First-principles data

When BaMgC2O6 (R-3m) is calculated with DFT-PBE, the orientationally averaged effective hole mass (harmonic average) is 1.860 m_0.
In experiments on PbSe (Fm-3m), the hole mass is 0.34 m_e (halite). We ran LDA (VWN) on clausthalite (lead selenide) (remark: doubtful: the gap is so narrow that the bands may be inverted) and found that its orientationally averaged effective hole mass (harmonic average) is 0.110 m_0.
When monoclinic ordered Hf₀.₅Ti₀.₅O₂ (C2/m, no. 12) (+1.5% (001) biaxial strain) is calculated with DFT-PBEsol (remark: doubtful), the orientationally averaged effective hole mass (harmonic average) is 2.660 m_0.
When triclinic ordered CdS₀.₅Te₀.₂₅Se₀.₂₅ (P1, no. 1) is calculated with DFT (LDA), the orientationally averaged effective hole mass (harmonic average) is 0.170 m_0.
We ran DFT-PBEsol on InGaZnO4 (R3m) (remark: doubtful) and found that its orientationally averaged effective hole mass (harmonic average) is 1.004 m_0.
When Os2GaP (P21) is calculated with DFT-r2SCAN (remark: doubtful), the orientationally averaged effective hole mass (harmonic average) is 0.681 m_0.
We ran DFT-r2SCAN on tetragonal KLaGeO₄ (P4/nmm, no. 129) and found that its orientationally averaged effective hole mass (harmonic average) is 1.787 m_0.
When monoclinic Mg₄ZrSnO₈ (P2/m, no. 10) ((001)-plane biaxial strain: +4.5%, cell clamped out of plane) is calculated with rev-vdW-DF2, the orientationally averaged effective hole mass (harmonic average) is 2.301 m_0.